DFT results

rock-salt CdO by DFT (LDA) (remark: the same as without the splitting, since it is a metal in LDA) → highest phonon at Γ with LO-TO splitting 269 cm⁻¹ [experiment: zone-centre LO phonon 527 cm⁻¹ (cubic)]
geikielite (MgTiO₃) [R3̄, No. 148] by r2SCAN+rVV10 → highest phonon at Γ with LO-TO splitting 820 cm⁻¹
MgO by PBE+D3 → highest phonon at Γ with LO-TO splitting 702 cm⁻¹, LO phonon at Γ 702 cm⁻¹ [experiment: zone-centre LO phonon 718 cm⁻¹ (NaCl type)]
TiN by vdW-DF3-opt2 (remark: the same as without the splitting, since it is a metal in vdW-DF3-opt2) → highest phonon at Γ with LO-TO splitting 530 cm⁻¹
rock-salt SrSe [Fm-3m] by r2SCAN+D3 → highest phonon at Γ with LO-TO splitting 206 cm⁻¹, LO phonon at Γ 206 cm⁻¹ [experiment: zone-centre LO phonon 201 cm⁻¹]
rock-salt LaS [Fm-3m] by DFT (LDA) (remark: the same as without the splitting, since it is a metal in LDA) → highest phonon at Γ with LO-TO splitting 275 cm⁻¹
spinel ZnMn₂O₄ by BLYP → highest phonon at Γ with LO-TO splitting 651 cm⁻¹
perovskite KMgF₃ by hybrid DFT (HSE06) → highest phonon at Γ with LO-TO splitting 545 cm⁻¹
InTe [Fm3̄m, No. 225] by PBE0 (remark: the same as without the splitting, since it is a metal in PBE0) → highest phonon at Γ with LO-TO splitting 79.5 cm⁻¹
spinel ZnFe₂O₄ [Fd3̄m, No. 227] by DFT (LDA) (remark: the same as without the splitting, since it is a metal in LDA) → highest phonon at Γ with LO-TO splitting 711 cm⁻¹
RbClO₃ [R3m, No. 160] by DFT (r2SCAN) → highest phonon at Γ with LO-TO splitting 1009 cm⁻¹
ZrS3 [P21/m] by RPBE → highest phonon at Γ with LO-TO splitting 526 cm⁻¹
CsCl-type CsBr by HSEsol → highest phonon at Γ with LO-TO splitting 111 cm⁻¹, LO phonon at Γ 111 cm⁻¹ [experiment: zone-centre LO phonon 112 cm⁻¹ (infrared reflectivity oscillator fit)]
corundum-type Mg4Ta2O9 [P-3c1] by PBEsol, harmonic, on the crystal relaxed again in that → highest phonon at Γ with LO-TO splitting 801 cm⁻¹
Be [P6₃/mmc, No. 194] by vdW-DF3-opt2 (remark: the same as without the splitting, since it has no polar mode) → highest phonon at Γ with LO-TO splitting 697 cm⁻¹
Sc₃CrO₆ [R3̄, No. 148] by hybrid DFT (HSE06) → highest phonon at Γ with LO-TO splitting 750 cm⁻¹
YAG (Y3Al5O12) [Ia-3d] by DFT (r2SCAN) → highest phonon at Γ with LO-TO splitting 867 cm⁻¹
Ca(OH)₂ [P3̄m1, No. 164] by hybrid DFT (HSE06) → highest phonon at Γ with LO-TO splitting 3884 cm⁻¹
cubic CaF₂ by HSE06+D3 → highest phonon at Γ with LO-TO splitting 483 cm⁻¹, LO phonon at Γ 483 cm⁻¹ [experiment: zone-centre LO phonon 482 cm⁻¹]
delafossite CuFeO₂ by DFT (r2SCAN) (remark: with HSE06's ε∞) → highest phonon at Γ with LO-TO splitting 706 cm⁻¹
RbFeMo₂O₈ [P3̄m1, No. 164] by PBE+U → highest phonon at Γ with LO-TO splitting 943 cm⁻¹
rock-salt KBr by RPBE → highest phonon at Γ with LO-TO splitting 140 cm⁻¹, LO phonon at Γ 140 cm⁻¹ [experiment: zone-centre LO phonon 165 cm⁻¹ (infrared reflectivity oscillator fit)]
B1 CaS by HSE06+D3 → highest phonon at Γ with LO-TO splitting 367 cm⁻¹, LO phonon at Γ 367 cm⁻¹ [experiment: zone-centre LO phonon 342 cm⁻¹]
rock-salt LiCl by hybrid DFT (HSE06) → highest phonon at Γ with LO-TO splitting 396 cm⁻¹, LO phonon at Γ 396 cm⁻¹ [experiment: zone-centre LO phonon 398 cm⁻¹ (NaCl type, infrared reflectivity oscillator fit)]
Sn₄As₃ [R3̄m, No. 166] by DFT (PBE) (remark: the same as without the splitting, since it is a metal in PBE) → highest phonon at Γ with LO-TO splitting 162 cm⁻¹
T′-Nd₂CuO₄ [I4/mmm, No. 139] by PBEsol+U, on the crystal relaxed again in that, with a U of 7 eV on Cu → highest phonon at Γ with LO-TO splitting 577 cm⁻¹
Ruddlesden-Popper Sr₂TiO₄ by DFT (LDA) → highest phonon at Γ with LO-TO splitting 754 cm⁻¹
magnetite (Fe3O4) [Fd-3m] by DFT (r2SCAN) (remark: the same as without the splitting, since it is a metal in r²SCAN) → highest phonon at Γ with LO-TO splitting 661 cm⁻¹
B1 KI by DFT (LDA) → highest phonon at Γ with LO-TO splitting 146 cm⁻¹, LO phonon at Γ 146 cm⁻¹ [experiment: zone-centre LO phonon 139 cm⁻¹ (cubic)]
elpasolite Cs₂NaFeCl₆ by DFT (PBEsol) → highest phonon at Γ with LO-TO splitting 286 cm⁻¹
SbSeI [Pnma, No. 62] by r2SCAN+rVV10, harmonic → highest phonon at Γ with LO-TO splitting 223 cm⁻¹
KPb₂Cl₅ [P2₁/c, No. 14] by revPBE → highest phonon at Γ with LO-TO splitting 214 cm⁻¹